Relaxed structures from a DFT study of these cases:
- an O vacancy with added H near the interface of SiO2 on GaN(1-100)
- an O vacancy near the interface of SiO2 on GaN(1-100)

They can include metastable forms and reference structures, such as a clean host or a free molecule. Learned potentials proposed many of the starting structures, and made any amorphous part.

A periodic cell (Ga80H5N80O69Si35, charge +1), relaxed in r2SCAN:
269
Lattice="12.7344 0 0 0 10.3688 0 -0.7418 0.9081 25.2844" pbc="T T T"
N 10.902 4.709 0.419
Ga 10.907 2.736 0.596
N 4.583 4.834 0.634
Ga 10.939 7.942 0.643
Ga 1.397 8.054 0.598
N 10.854 9.897 0.644
N 1.462 10.045 0.599
Ga 1.407 2.805 0.695
N 7.723 4.62 0.703
N 1.402 4.756 0.673
Ga 7.741 8.014 0.696
Ga 4.598 2.88 0.808
Ga 4.552 8.051 0.783
N 4.624 10.01 0.827
Ga 7.734 2.703 0.947
N 7.7 9.979 0.908
Ga 12.521 0.246 1.497
Ga 9.346 5.37 1.549
Ga 12.488 5.434 1.472
N 12.512 2.196 1.578
Ga 2.975 5.487 1.594
N 9.35 7.318 1.625
N 12.555 7.387 1.584
Ga 9.348 0.216 1.724
Ga 2.988 0.284 1.693
N 2.985 2.236 1.689
N 9.407 2.161 1.73
Ga 6.174 5.428 1.657
N 2.925 7.428 1.666
N 6.159 7.37 1.683
Ga 6.149 0.266 1.838
N 6.116 2.206 1.84
Ga 12.509 2.834 3.416
N 2.972 4.819 3.438
N 9.347 4.784 3.425
N 12.506 4.797 3.353
Ga 12.532 8.019 3.421
N 12.526 9.982 3.379
Ga 9.37 2.831 3.522
Ga 2.968 2.863 3.505
N 6.152 4.808 3.499
Ga 2.943 8.034 3.496
Ga 6.155 8.007 3.519
Ga 9.35 7.981 3.464
N 9.349 9.938 3.531
N 2.965 9.99 3.504
Ga 6.148 2.859 3.61
N 6.146 9.955 3.616
Ga 1.353 5.442 4.339
Ga 10.945 5.433 4.345
Ga 10.96 0.235 4.381
Ga 1.351 0.262 4.371
N 1.356 2.218 4.384
N 10.96 2.192 4.416
Ga 7.765 5.433 4.393
Ga 4.547 5.453 4.403
N 1.356 7.393 4.414
N 4.538 7.398 4.429
N 7.76 7.377 4.423
N 10.957 7.382 4.391
Ga 7.766 0.238 4.456
Ga 4.538 0.257 4.46
N 4.536 2.212 4.466
N 7.773 2.197 4.456
Ga 10.933 2.847 6.234
Ga 1.359 2.853 6.216
N 1.363 4.809 6.199
N 4.556 4.81 6.248
N 7.751 4.801 6.241
N 10.931 4.804 6.204
Ga 1.367 8.035 6.247
Ga 10.949 8.027 6.23
N 1.363 9.991 6.22
N 10.943 9.98 6.232
Ga 7.758 2.848 6.274
Ga 4.549 2.857 6.276
Ga 4.542 8.033 6.266
Ga 7.749 8.026 6.256
N 4.54 9.983 6.283
N 7.748 9.977 6.286
Ga 9.348 5.442 7.147
Ga 12.514 5.449 7.141
Ga 2.951 5.45 7.142
Ga 2.943 0.258 7.165
Ga 12.522 0.256 7.156
N 2.946 2.213 7.154
N 6.156 2.213 7.181
N 9.349 2.211 7.191
N 12.513 2.211 7.156
Ga 6.156 5.445 7.163
N -0.205 7.4 7.205
N 2.948 7.402 7.209
N 6.141 7.396 7.18
N 9.358 7.393 7.16
Ga 6.141 10.624 7.172
Ga 9.353 10.624 7.158
Ga -0.235 2.866 8.966
Ga 2.957 2.859 8.966
Ga 6.155 2.865 9.002
Ga 9.323 2.861 9.018
N -0.225 4.822 8.994
N 2.955 4.815 8.989
N 6.156 4.817 9.018
N 9.34 4.809 8.996
Ga -0.192 8.045 9.048
Ga 6.132 8.036 9.014
Ga 9.353 8.044 8.982
N -0.214 9.993 9.001
N 2.948 9.992 9.003
N 6.129 9.986 9.005
N 9.335 10 9.001
Ga 2.952 8.047 9.055
N 1.356 2.197 9.852
N 4.553 2.202 9.887
N 10.923 2.231 9.938
Ga 7.763 5.436 9.941
Ga 10.915 5.449 9.928
Ga 1.373 5.494 9.9
Ga 4.545 5.463 9.915
N 7.755 7.388 9.877
N 10.938 7.401 9.949
Ga 1.373 10.601 9.94
Ga 4.536 10.607 9.931
Ga 10.931 10.64 9.902
Ga 7.72 10.65 9.888
N 7.726 2.239 9.976
N 4.538 7.413 9.999
N 1.39 7.435 10.08
Ga 1.354 2.924 11.589
Ga 4.557 2.87 11.668
Ga 10.902 2.894 11.745
N 4.559 4.821 11.738
N 1.341 4.874 11.713
Ga 7.757 8.069 11.657
N 7.696 10.018 11.698
N 10.928 10.005 11.73
Ga 7.694 2.871 11.831
N 7.794 4.811 11.81
N 10.886 4.836 11.79
Ga 10.927 8.057 11.758
N 1.386 9.975 11.786
N 4.499 9.988 11.771
Ga 4.551 8.034 11.858
Ga 1.41 8.039 11.998
N 2.905 2.291 12.544
N -0.166 2.201 12.614
N 6.236 7.372 12.63
Ga 9.303 10.622 12.604
N 9.327 2.189 12.658
Ga 6.163 5.419 12.666
Ga -0.244 5.47 12.67
N 9.31 7.462 12.669
Ga -0.219 10.574 12.686
Ga 6.111 10.573 12.706
N 6.059 2.18 12.787
Ga 2.942 5.315 12.808
Ga 9.342 5.48 12.833
Ga 2.942 10.669 12.77
N -0.265 7.401 12.884
N 3.072 7.328 13.111
H 9.352 2.473 13.64
Si 2.923 3.246 14.004
Si -0.079 2.909 14.165
O -0.155 4.484 14.214
O 6.187 4.472 14.238
O 6.054 9.563 14.232
O 9.144 9.821 14.207
Si 6.353 7.993 14.281
Si 9.205 8.224 14.275
O -0.246 9.688 14.287
H 2.868 10.41 14.266
Si 5.775 2.937 14.378
Si 12.138 8.137 14.497
O 9.606 5.084 14.612
O 4.199 2.791 14.847
O 1.519 2.602 14.853
Si 3.597 7.431 14.854
O 7.818 7.633 14.906
O 5.19 7.09 14.961
O 10.603 7.814 14.961
O 11.664 2.045 15.065
O 6.459 2.083 15.538
O 2.847 6.28 15.735
O 0.201 7.422 15.697
O 3.55 8.844 15.669
H 1.455 2.477 15.838
Si 9.53 4.651 16.161
O 8.356 3.566 16.273
Si 11.472 2.384 16.643
O 10.871 3.864 16.695
Si 7.306 2.513 16.836
O 0.264 2.407 17.238
O 8.013 1.143 17.277
O 10.653 1.18 17.295
O 9.293 5.742 17.33
Si 0.026 7.475 17.323
Si 3.812 9.059 17.277
Si 2.726 6.288 17.38
O 0.276 9.026 17.712
O 2.682 10.162 17.668
O 1.181 6.454 17.828
O 3.583 7.564 17.889
O 5.213 9.543 17.946
O 3.307 4.932 18.018
O 11.363 7.075 17.982
O 6.498 3.134 18.087
Si 9.313 0.998 18.193
Si 10.014 6.438 18.607
Si 1.385 9.797 18.579
O 9.279 9.918 18.826
Si 0.503 2.3 18.87
O 0.78 0.763 19.234
O 1.739 3.213 19.219
O 8.913 7.457 19.186
O 9.349 2.188 19.299
Si 3.117 4 19.339
O 4.306 2.936 19.432
Si 5.881 2.619 19.499
Si 5.636 9.872 19.51
O 6.093 1.04 19.631
O 11.906 2.839 19.577
O 1.902 8.774 19.689
O 10.451 5.561 19.918
Si 8.594 8.878 19.851
O 6.972 9.04 19.957
Si 10.573 2.352 20.365
O 4.314 9.677 20.455
O 3.03 4.841 20.701
O 6.56 3.307 20.8
O 10.883 0.887 20.928
Si 2.994 8.802 20.876
O 3.575 7.342 21.094
O 8.208 5.309 21.176
O 5.496 5.649 21.191
Si 9.806 5.055 21.33
O 9.41 9.073 21.254
O 10.152 3.47 21.439
Si 3.927 5.867 21.546
Si 6.76 4.711 21.575
O 12.075 9.002 21.767
Si 10.711 9.902 21.799
O 2.08 9.244 22.117
O 10.381 5.738 22.715
Si 0.598 9.332 22.779
O 3.511 5.709 23.115
O 0.312 10.914 23.106
O 6.753 4.655 23.194
O 10.537 10.438 23.305
O 8.215 11.043 23.824
O 2.629 0.907 23.85
O 8.29 6.611 23.938
O 5.43 11.071 23.887
Si 9.896 6.464 24.101
O 5.638 6.798 24.1
O 0.581 8.462 24.136
Si 9.747 1.045 24.285
Si 1.096 1.312 24.264
Si 6.922 5.856 24.257
O 10.088 2.612 24.361
O 0.793 2.876 24.37
Si 4.048 6.592 24.359
O 10.464 7.926 24.361
Si 6.863 1.165 24.55
Si 4.035 1.307 24.505
O 4.089 2.903 24.548
O 3.479 8.073 24.502
H 7.038 8.717 24.473
O 6.955 2.736 24.676
H 0.691 5.996 24.989

A periodic cell (Ga80H5N80O69Si35, charge +3), relaxed in HSE06:
269
Lattice="12.7344 0 0 0 10.3688 0 -0.7418 0.9081 25.2844" pbc="T T T"
N 10.905 4.698 0.434
Ga 10.919 2.725 0.593
N 4.589 4.818 0.647
Ga 10.95 7.931 0.636
Ga 1.405 8.044 0.596
N 10.869 9.886 0.636
N 1.476 10.033 0.608
Ga 1.423 2.792 0.69
N 7.727 4.616 0.721
N 1.413 4.744 0.679
Ga 7.751 8.011 0.699
Ga 4.608 2.864 0.804
Ga 4.56 8.039 0.783
N 4.632 9.995 0.831
Ga 7.744 2.695 0.935
N 7.71 9.974 0.915
Ga 12.535 0.237 1.484
Ga 9.355 5.365 1.545
Ga 12.499 5.426 1.46
N 12.526 2.187 1.58
Ga 2.986 5.477 1.588
N 9.364 7.312 1.63
N 12.564 7.376 1.592
Ga 9.363 0.208 1.71
Ga 3.002 0.274 1.686
N 2.998 2.225 1.695
N 9.418 2.154 1.727
Ga 6.181 5.422 1.652
N 2.931 7.418 1.676
N 6.166 7.363 1.691
Ga 6.16 0.259 1.831
N 6.13 2.198 1.841
Ga 12.534 2.826 3.406
N 3.001 4.813 3.447
N 9.377 4.778 3.43
N 12.536 4.79 3.359
Ga 12.557 8.013 3.414
N 12.553 9.976 3.384
Ga 9.395 2.824 3.509
Ga 2.995 2.855 3.498
N 6.183 4.804 3.508
Ga 2.967 8.029 3.492
Ga 6.182 8.004 3.513
Ga 9.377 7.978 3.454
N 9.378 9.934 3.53
N 2.992 9.985 3.511
Ga 6.176 2.853 3.601
N 6.174 9.952 3.62
Ga 1.382 5.438 4.32
Ga 10.974 5.429 4.325
Ga 7.797 0.236 4.442
Ga 10.988 0.231 4.368
Ga 1.379 0.256 4.359
Ga 4.567 0.254 4.45
N 1.382 2.213 4.39
N 10.985 2.187 4.417
Ga 7.8 5.431 4.38
Ga 4.581 5.451 4.384
N 1.383 7.387 4.427
N 4.564 7.394 4.439
N 7.79 7.375 4.427
N 10.986 7.377 4.399
N 4.564 2.208 4.471
N 7.802 2.195 4.459
Ga 1.399 2.846 6.204
Ga 10.966 2.838 6.221
N 1.411 4.807 6.212
N 7.809 4.805 6.247
N 10.976 4.797 6.206
Ga 1.41 8.038 6.239
Ga 7.798 8.031 6.242
Ga 10.986 8.03 6.218
N 1.406 9.99 6.23
N 10.985 9.98 6.239
Ga 7.803 2.849 6.261
Ga 4.595 2.852 6.264
N 4.611 4.808 6.251
Ga 4.591 8.04 6.256
N 4.583 9.987 6.293
N 7.795 9.981 6.289
Ga 9.404 5.447 7.138
Ga -0.187 5.451 7.09
Ga 3.016 5.458 7.085
Ga 6.218 5.457 7.133
Ga -0.171 10.623 7.142
Ga 2.987 0.261 7.152
Ga 6.191 0.264 7.158
Ga 9.396 0.26 7.153
N -0.183 2.211 7.158
N 2.985 2.218 7.162
N 6.201 2.221 7.183
N 9.389 2.217 7.203
N -0.157 7.394 7.223
N 2.99 7.402 7.23
N 6.189 7.404 7.182
N 9.406 7.398 7.17
Ga -0.205 2.844 8.952
Ga 3.015 2.848 8.957
Ga 6.219 2.878 8.985
Ga 9.375 2.867 9.02
N -0.159 4.809 9.018
N 3.038 4.815 9.004
N 6.238 4.835 9.003
N 9.437 4.819 9.008
Ga -0.163 8.06 9.042
Ga 6.21 8.065 8.992
Ga 9.413 8.06 8.976
N -0.158 9.995 9.011
N 3.004 10.006 9.02
N 6.19 10.009 9.008
N 9.39 10.013 9.014
Ga 3.038 8.073 9.052
Ga 1.441 5.574 9.607
N 1.395 2.222 9.851
N 4.612 2.234 9.881
Ga 4.656 5.5 9.861
Ga 7.85 5.464 9.893
N 7.82 7.415 9.884
Ga 1.425 10.592 9.939
Ga 4.606 10.641 9.92
Ga 10.982 10.638 9.912
Ga 7.777 10.678 9.89
N 10.974 2.235 9.954
N 7.772 2.265 9.994
Ga 10.996 5.462 9.956
N 4.611 7.44 10.007
N 11.002 7.404 9.969
N 1.461 7.392 10.129
Ga 1.364 2.75 11.624
Ga 7.838 8.131 11.648
Ga 4.595 2.865 11.665
N 4.689 4.851 11.702
N 10.99 9.986 11.742
N 7.751 10.073 11.718
Ga 7.735 2.894 11.847
Ga 10.961 2.885 11.764
N 7.913 4.835 11.763
N 11.071 4.845 11.838
Ga 11.017 8.04 11.778
Ga 4.685 8.141 11.833
N 1.433 9.973 11.792
N 4.594 10.051 11.771
Ga 1.453 8.065 12.036
N 2.972 2.192 12.489
Ga 6.316 5.513 12.594
Ga 3.24 5.619 12.597
N 6.324 7.439 12.621
Ga 9.373 10.637 12.609
N -0.166 2.18 12.659
N 9.368 2.209 12.665
N 1.715 4.517 12.699
Ga 9.436 5.512 12.731
N 9.382 7.463 12.668
Ga -0.181 10.561 12.718
Ga 3.019 10.623 12.786
Ga 6.177 10.653 12.755
N 6.062 2.283 12.851
Ga -0.098 5.391 12.941
N -0.161 7.332 12.932
N 3.19 7.444 13.11
H 9.41 2.462 13.651
Si 2.598 3.239 13.791
O 6.412 4.629 14.166
O 6.146 9.601 14.246
O 9.23 9.819 14.203
Si -0.094 2.798 14.298
Si 5.654 3.247 14.331
Si 6.432 8.032 14.289
Si 9.277 8.232 14.278
O -0.163 9.633 14.285
H 2.939 10.367 14.286
O 4.019 3.697 14.377
O 12.152 4.343 14.384
Si 12.209 8.104 14.54
H 10.712 4.72 14.635
O 9.725 4.967 14.684
O 1.467 2.713 14.789
O 5.268 7.122 14.949
Si 3.685 7.476 14.917
O 7.893 7.634 14.895
O 10.662 7.765 14.94
O 11.62 1.842 15.064
O 5.926 2.427 15.677
O 2.913 6.291 15.717
O 0.224 7.364 15.739
O 3.63 8.88 15.707
O 7.893 3.918 16.268
Si 9.336 4.562 16.321
Si 11.299 2.105 16.639
O 10.463 3.483 16.666
Si 7 2.72 16.876
O 7.909 1.417 17.081
O 10.462 0.886 17.234
O -0.005 2.331 17.31
Si 3.826 9.066 17.339
O 9.391 5.723 17.391
Si 2.776 6.258 17.391
Si 0.071 7.463 17.378
O 0.3 9.027 17.695
O 2.686 10.153 17.693
O 1.232 6.433 17.828
O 3.612 7.548 17.88
O 3.362 4.916 18.042
O 5.21 9.536 18.026
Si 9.098 1.04 18.11
O 11.416 7.064 18.052
O 6.353 3.18 18.256
Si 1.378 9.818 18.596
Si 10.045 6.485 18.68
O 8.79 10.036 18.809
Si 0.412 2.305 18.883
O 1.646 3.27 19.085
O 8.922 7.537 19.119
O 0.778 0.78 19.248
O 9.339 2.244 19.169
Si 3.046 3.973 19.346
O 4.176 2.85 19.543
Si 5.756 2.572 19.642
Si 5.575 9.834 19.613
O 6.054 1 19.714
O 11.887 2.845 19.708
O 1.865 8.768 19.69
Si 8.453 8.881 19.87
O 10.401 5.604 19.99
O 6.839 8.921 20.096
Si 10.487 2.345 20.333
O 4.234 9.669 20.517
O 2.945 4.82 20.705
O 10.736 0.858 20.856
O 6.454 3.256 20.925
Si 2.924 8.772 20.905
O 3.505 7.311 21.096
O 8.124 5.296 21.174
O 5.421 5.613 21.209
O 9.356 9.062 21.211
O 10.006 3.437 21.408
Si 9.717 5.031 21.357
Si 6.687 4.698 21.619
Si 3.853 5.838 21.552
O 12.017 9.016 21.754
Si 10.645 9.897 21.767
O 2.005 9.204 22.134
O 10.314 5.679 22.744
Si 0.528 9.32 22.788
O 3.482 5.695 23.134
O 0.285 10.904 23.128
O 6.724 4.676 23.233
O 10.506 10.442 23.27
O 8.213 11.031 23.837
O 2.629 0.879 23.853
O 5.431 11.052 23.898
O 8.277 6.628 23.978
Si 9.88 6.447 24.117
O 5.619 6.81 24.134
O 0.519 8.452 24.144
Si 9.745 1.039 24.277
Si 1.101 1.293 24.263
Si 6.908 5.876 24.281
O 10.09 2.6 24.367
O 0.809 2.856 24.377
Si 4.032 6.578 24.367
O 10.465 7.9 24.368
Si 4.034 1.287 24.502
O 3.446 8.047 24.525
H 7.036 8.717 24.472
Si 6.861 1.153 24.551
O 4.084 2.878 24.553
O 6.951 2.722 24.674
H 0.705 5.981 24.995

A periodic cell (Ga80H5N80O69Si35, charge +2, net moment 1 μB), relaxed in HSE06:
269
Lattice="12.7344 0 0 0 10.3688 0 -0.7418 0.9081 25.2844" pbc="T T T"
N 10.895 4.702 0.429
Ga 10.905 2.727 0.603
N 4.572 4.831 0.634
Ga 1.394 8.039 0.601
N 10.853 9.887 0.649
N 1.462 10.029 0.606
Ga 1.405 2.788 0.694
N 7.714 4.614 0.718
N 1.396 4.74 0.682
Ga 10.933 7.932 0.658
Ga 7.737 8.014 0.708
Ga 4.592 2.871 0.808
Ga 4.549 8.052 0.809
N 4.619 10.006 0.839
Ga 7.731 2.695 0.946
N 7.696 9.982 0.917
Ga 12.52 0.234 1.499
Ga 12.485 5.42 1.477
N 12.511 2.183 1.584
Ga 9.341 5.362 1.556
Ga 2.968 5.473 1.6
N 9.346 7.309 1.637
N 12.553 7.373 1.593
Ga 9.347 0.208 1.725
Ga 2.984 0.276 1.696
N 2.982 2.226 1.696
N 9.403 2.153 1.733
Ga 6.167 5.421 1.661
N 2.918 7.415 1.678
N 6.156 7.364 1.696
Ga 6.146 0.264 1.843
N 6.112 2.203 1.842
Ga 12.512 2.818 3.419
N 2.974 4.806 3.447
N 9.351 4.771 3.433
N 12.508 4.782 3.362
Ga 12.535 8.002 3.425
N 12.53 9.967 3.386
Ga 2.969 2.849 3.508
Ga 9.373 2.818 3.524
N 6.154 4.798 3.507
Ga 2.942 8.019 3.503
Ga 6.16 7.995 3.527
Ga 9.354 7.967 3.469
N 9.355 9.925 3.533
N 2.967 9.977 3.511
Ga 6.15 2.848 3.611
N 6.15 9.945 3.622
Ga 1.355 5.424 4.342
Ga 10.95 5.416 4.349
Ga 1.354 0.245 4.372
Ga 10.965 0.219 4.381
N 1.359 2.201 4.393
N 10.963 2.176 4.422
Ga 4.549 5.438 4.405
Ga 7.771 5.418 4.393
N 1.358 7.376 4.425
N 4.541 7.384 4.437
N 7.766 7.362 4.43
N 10.961 7.365 4.399
Ga 4.541 0.243 4.46
Ga 7.774 0.224 4.452
N 4.539 2.198 4.472
N 7.777 2.184 4.459
Ga 1.367 2.833 6.22
Ga 10.943 2.827 6.237
N 1.371 4.789 6.209
N 7.765 4.784 6.247
N 10.944 4.784 6.215
Ga 1.373 8.014 6.25
Ga 10.957 8.005 6.232
N 1.372 9.971 6.231
N 10.952 9.96 6.237
Ga 4.558 2.84 6.276
Ga 7.771 2.83 6.272
N 4.563 4.793 6.256
Ga 4.552 8.014 6.267
Ga 7.764 8.007 6.255
N 4.551 9.966 6.291
N 7.767 9.958 6.286
Ga -0.209 5.425 7.148
Ga 2.957 5.43 7.14
N -0.212 2.19 7.169
N 2.955 2.193 7.165
N 6.167 2.195 7.182
N 9.359 2.191 7.199
Ga 6.169 5.425 7.153
Ga 9.362 5.42 7.15
N -0.196 7.377 7.215
N 2.956 7.384 7.218
N 6.154 7.376 7.18
N 9.368 7.373 7.172
Ga -0.207 10.605 7.151
Ga 2.952 10.608 7.159
Ga 6.163 10.607 7.154
Ga 9.367 10.604 7.16
Ga -0.225 2.843 8.976
Ga 2.967 2.839 8.969
Ga 6.179 2.849 8.993
Ga 9.345 2.837 9.022
N -0.206 4.798 9.014
N 2.965 4.794 8.993
N 6.175 4.799 9.015
N 9.362 4.786 9.007
Ga -0.185 8.01 9.049
Ga 6.16 8.01 9.001
Ga 9.371 8.019 8.988
N -0.208 9.961 9.006
N 2.965 9.973 9.021
N 6.167 9.962 8.993
N 9.357 9.975 9.011
Ga 2.964 8.021 9.053
N 1.371 2.182 9.875
N 4.577 2.19 9.89
Ga 4.559 5.435 9.889
Ga 7.783 5.413 9.931
Ga 10.935 5.417 9.946
Ga 1.39 5.452 9.919
N 7.771 7.368 9.892
Ga 1.363 10.595 9.899
Ga 4.588 10.606 9.865
Ga 7.749 10.63 9.887
Ga 10.945 10.615 9.914
N 7.742 2.216 9.98
N 10.939 2.204 9.954
N 4.56 7.387 9.99
N 10.954 7.372 9.967
N 1.404 7.399 10.089
Ga 1.354 2.893 11.631
Ga 4.587 2.864 11.672
N 4.571 4.801 11.723
Ga 7.784 8.046 11.668
N 4.599 9.95 11.733
N 7.726 9.995 11.705
Ga 7.726 2.85 11.826
Ga 10.932 2.858 11.771
N 1.384 4.831 11.757
N 7.811 4.788 11.801
N 10.913 4.803 11.812
Ga 4.61 8.002 11.822
Ga 10.945 8.017 11.771
N 1.367 9.922 11.789
N 10.957 9.966 11.751
Ga 1.396 7.984 11.98
Ga 2.99 10.597 12.403
N 2.945 2.173 12.465
N -0.156 2.174 12.636
Ga 6.184 5.399 12.634
N 6.253 7.346 12.649
Ga 9.333 10.594 12.615
N 9.342 2.158 12.663
Ga -0.221 5.383 12.73
N 9.329 7.436 12.686
Ga -0.226 10.571 12.722
Ga 6.18 10.574 12.719
N 6.077 2.176 12.799
Ga 2.999 5.306 12.804
Ga 9.355 5.451 12.824
N -0.238 7.335 12.908
N 3.092 7.477 13.087
H 9.385 2.436 13.642
Si 2.913 2.08 14.178
Si 0.023 2.827 14.245
O 6.118 4.508 14.213
O 6.045 9.536 14.224
O 9.159 9.785 14.213
H 3.094 0.536 14.315
O -0.097 4.415 14.274
Si 6.368 7.971 14.291
Si 9.227 8.193 14.288
O -0.146 9.618 14.292
Si 5.753 2.974 14.364
Si 12.168 8.089 14.495
O 9.553 5.085 14.601
O 1.499 2.396 14.81
O 4.161 2.835 14.775
Si 3.625 7.598 14.767
O 7.826 7.621 14.92
O 11.639 1.996 15.045
O 5.15 7.123 14.998
O 10.64 7.804 14.973
O 6.419 2.173 15.565
H 1.686 6.632 15.579
O 3.569 8.993 15.601
O 0.234 7.35 15.731
O 2.676 6.499 15.755
Si 9.374 4.717 16.156
O 7.924 4.067 16.362
Si 11.364 2.314 16.608
O 10.44 3.604 16.641
Si 7.24 2.716 16.85
O 8.205 1.473 17.109
Si 3.863 9.22 17.227
O 0.056 2.656 17.266
O 9.504 5.869 17.275
O 10.735 1.037 17.353
Si 0.047 7.59 17.384
Si 2.776 6.422 17.548
O 0.346 9.157 17.572
O 2.72 10.298 17.588
O 3.673 7.704 17.811
O 1.232 6.598 17.906
O 5.236 9.675 17.945
O 3.404 5.084 18.112
O 11.438 7.229 18.129
Si 9.332 1.084 18.166
O 6.407 3.086 18.162
Si 1.403 9.971 18.485
Si 10.058 6.524 18.639
Si 0.435 2.479 18.828
O 9.01 10.032 18.773
O 0.803 0.936 19.106
O 1.671 3.427 19.092
O 8.922 7.535 19.144
O 9.416 2.249 19.283
Si 3.113 4.013 19.345
O 4.197 2.845 19.362
Si 5.781 2.599 19.56
O 1.871 8.934 19.597
Si 5.611 9.879 19.558
O 11.947 2.939 19.742
O 6.056 1.038 19.775
Si 8.53 8.928 19.833
O 10.415 5.613 19.941
O 6.907 8.996 19.986
Si 10.583 2.396 20.407
O 4.282 9.61 20.458
O 6.386 3.389 20.829
O 3.112 4.728 20.77
Si 2.917 8.787 20.816
O 10.876 0.913 20.925
O 3.368 7.26 20.886
O 8.159 5.321 21.165
O 5.483 5.799 21.224
O 9.389 9.133 21.201
Si 9.757 5.08 21.341
O 10.085 3.497 21.463
Si 3.893 5.904 21.531
Si 6.697 4.782 21.586
O 12.037 9.004 21.765
Si 10.691 9.928 21.787
O 2.026 9.172 22.082
O 10.34 5.756 22.72
Si 0.562 9.306 22.782
O 3.481 5.811 23.096
O 0.311 10.888 23.112
O 6.707 4.69 23.2
O 10.515 10.445 23.295
O 8.206 11.04 23.841
O 2.627 0.875 23.855
O 5.423 11.065 23.901
O 8.275 6.613 23.965
Si 9.879 6.464 24.118
O 5.626 6.819 24.141
O 0.561 8.444 24.139
Si 9.737 1.039 24.294
Si 1.097 1.286 24.268
Si 6.903 5.869 24.279
O 10.081 2.6 24.376
O 0.795 2.848 24.378
Si 4.037 6.621 24.376
O 10.45 7.92 24.379
Si 4.026 1.293 24.512
O 3.47 8.096 24.527
H 7.038 8.724 24.479
Si 6.854 1.164 24.558
O 4.064 2.886 24.553
O 6.94 2.736 24.673
H 0.686 5.981 25
